{"formula": "clean m-HfO₂(1̄11)", "case": "surface Hf atom (bonded to 6 O, and to O of the adsorbate; 1.3 Å below the adsorbate-free surface's top heavy atom) beside intact adsorbed EtCOOH, adsorption density 0.76 nm⁻²", "xc": "r2SCAN ΔSCF on r2SCAN+rVV10 geometries", "remark": "its lab check passed, but had no case like this; at best metastable, as a reacted form is lower; a bond of the surface opens; less sure for a transition metal in a compound", "Hf 4f7/2 core-level shift with respect to the substrate line [eV]": 0.10, "initial-state part of BE(Hf 4f7/2) − BE(substrate Hf 4f7/2) [eV]": -0.03, "screening component of the substrate-referenced hafnium 4f7/2 binding-energy shift [eV]": 0.13}